Calculated properties

| compound | system | theory | remark | result |
|---|---|---|---|---|
| hydroxylated monoclinic ZrO₂ (-111) facet with 4.5 μ-OH groups per nm² | C atom (in C12H29N3Ta; bonded to 3 H and C; one of 7 alike) of the adsorbed product of the step O-H* + Ta(NtBu)(NEt2)3 → O-Ta(NtBu)(NEt2)2* + HNEt2, 0.75 nm⁻² coverage | PBEsol ΔSCF on r²SCAN+rVV10 geometries | its lab check passed, but had no case like this; the product may have lower forms | core-level C 1s binding energy (from the vacuum level of the adsorbate-free surface, calibrated to one measured line) 289.28 eV |
| adsorbate-free Mo(110) | C atom (bonded to H and 2 C, and to 3 Mo of the surface) of intact adsorbed Ru(EtCp)2, 0.89 nm⁻² coverage | RPBE ΔSCF on r²SCAN+rVV10 geometries | its lab check passed, but had no case like this; partly dissociated, with a bond stretched by over 18% | core-level C 1s binding energy (from the Fermi level, calibrated to one measured line) 284.51 eV |
| bare Si(111), with adatoms and rest atoms (2×2) | C atom (in C2H6Ga; bonded to 3 H and Ga; one of 2 alike) of reacted GaMe3 (split into C2H6Ga (on Si) and CH3 (on Si)), coverage 0.65 per nm² | PBEsol ΔSCF on r²SCAN+rVV10 geometries | its lab check passed, but had no case like this; the real surface's full reconstruction is left out; other products may be lower | core-level C 1s binding energy (from the vacuum level of the adsorbate-free surface, calibrated to one measured line) 288.74 eV |
| bare (0001) β-Si₃N₄ | C atom (in C6H17N2Si; bonded to 3 H and N; C-N 1.49 Å) of reacted SiMe2(NMe2)2 (split into C6H17N2Si (on N and Si) and H (on N)), 0.67 nm⁻² coverage | HSE06 ΔSCF on r²SCAN+rVV10 geometries | its lab check passed, but had no case like this; the surface is metastable, as it has a lower form; other products may be lower | core-level C 1s binding energy (from the vacuum level of the adsorbate-free surface, calibrated to one measured line) 290.68 eV |